We ran HISS on an O₂Ge≡Ge• centre near the GeO2/Ge(001) interface, model 2 (1.2 angstroms inside the GeO2 (amorphous) from interface 1) (remark: one site in one model; the same calculation in HSE06 missed its lab check) and found that its ε(+1/-1) − E_VBM, Ge is 0.70 eV.